First-principles data

Within mBJ, RbCd2AsSe (I-4m2) is found to have an electron effective mass of 0.11 electron masses.
LiAu6Cd (P4/mmm) was studied in DFT (PBEsol), where its volume equals 16.7 Å³ per atom.
AgCu2Pb (F-43m) was studied in DFT (PBE), where its density of states within about 0.2 eV of the Fermi level equals 0.253 states/eV per atom and its mean Fermi velocity equals 10.06 10⁵ m/s.
Within DFT (PBE), Sr2NbTiO6 (P4/mmm) (+2% [001] uniaxial strain, lateral dimensions fixed) is found to have a mean distance to the nearest neighbour of 2.161 Å, a shortest distance from Ti to its first shell of neighbours of 2.002 Å and a longest distance from Ti to its first shell of neighbours of 2.038 Å.
Within PET-OMAD-S (machine-learned potential), Ta2NbC3 (P-6m2) is found to have a lowest optical phonon at the zone centre (negative if imaginary) of 97.93 cm⁻¹.
Within DFT-LDA, WGeSi (Cmcm) (+1.6% [100] uniaxial strain, lateral dimensions fixed) (remark: doubtful) is found to have a density of states within about 0.2 eV of the Fermi level of 0.154 states/eV per atom.
CoNi2B3 (C2/m) was studied in DFT (r2SCAN), where its formation energy equals -0.26 eV per atom.
ordered Hf0.5Zr0.5Cl4 (P2) (biaxially strained by +3% in the (001) plane) was studied in PBE+D3(BJ), where its longest distance from Cl to its first shell of neighbours equals 2.683 Å and its strain normal to the (001) plane equals -1.045 %.